With PW91, we obtain for Cd3ZnS4 (P3m1) (on the lattice of Cd3ZnSe4) a computed smallest direct gap of 0.816 eV. Calculations on a free-standing 2D crystal of Hf2N2ClBr with DFT (PBE) (remark: doubtful) yield an electron affinity of 4.17 eV. With DFT (PBE), we obtain for CoCuAl (Pm) (at 7.5 GPa) a lattice constant a of 4.684 Å, a lattice constant b of 4.829 Å, a lattice constant c of 6.319 Å, a density of 7.020 g/cm³, a mean distance to the nearest neighbour of 2.364 Å and a shortest distance from Al to its first shell of neighbours of 2.308 Å. With r2SCAN meta-GGA, we obtain for fluorite-type PtSn2 (Fm-3m) (on the lattice of PtIn2) a lowest optical phonon at the zone centre (negative if imaginary) of 140.5 cm⁻¹.